DFT results

DFT (r2SCAN) run on Cs2InW3O12 (R-3m) finished: formation energy from the elements = -2.17 eV atom⁻¹
DFT (r2SCAN) run on Nb₂CoRh (P4/mmm, No. 123) finished: formation energy from the elements = -0.24 eV atom⁻¹
DFT (r2SCAN) run on Rb₃LaSb₂O₈ (P3̄m1, No. 164) finished: formation energy from the elements = -2.04 eV atom⁻¹
DFT (r2SCAN) run on SrCdTi₂O₆ (C2/c, No. 15) finished: formation energy from the elements = -2.91 eV atom⁻¹
r2SCAN+rVV10 run on Y₆AuBi₂ (P6̄2m, No. 189) finished: formation energy from the elements = -0.76 eV atom⁻¹
DFT (r2SCAN) run on Sr₇Ca₅ (Cmmm, No. 65) finished: formation energy from the elements = 0.00 eV atom⁻¹
DFT (r2SCAN) run on LiAc(CN₂)₂ (P2₁/m, No. 11) finished: formation energy from the elements = -0.89 eV atom⁻¹
DFT (r2SCAN) run on Y3GaSn2 (Pnma) finished: formation energy from the elements = -0.77 eV atom⁻¹
r2SCAN+rVV10 run on Rb3La2HoTe6 (C2/m) finished: formation energy from the elements = -1.70 eV atom⁻¹
r2SCAN+rVV10 run on BaSbF (P2₁/m, No. 11) finished: formation energy from the elements = -2.49 eV atom⁻¹
DFT (r2SCAN) run on CeCu2Si2 (I4/mmm) finished: formation energy from the elements = -0.61 eV atom⁻¹
DFT (r2SCAN) run on Ta₂NiAl₃ (R3̄m, No. 166) finished: formation energy from the elements = -0.52 eV atom⁻¹